r²SCAN gives a Ga atom (bonded to 4 O; 3.30 Å from the defect) at interstitial H (charge +1; as a hydroxyl; nearest metals Zn at 2.5 Å, Zn at 2.5 Å, In at 2.8 Å, In at 2.8 Å and Ga at 2.9 Å) in amorphous InGaZnO4 of low density (5.24 g/cm³) (remark: not checked against measurements; a learned potential made the glass; includes a lasting rearrangement of the glass; without the cell's charged background, about 0.2 eV higher per unit of positive charge; with the core hole its sign may differ) an initial-state Ga 1s core-level binding energy shift relative to the Ga average in the defect-free film of 0.36 eV and a Ga 1s binding energy shift in the initial-state approximation, relative to the same atom without the defect of 0.06 eV.